{"compound": "TiNbSiC", "space_group": "P3̄m1", "method": "HSE06", "ΔH_f [eV per atom]": -0.79}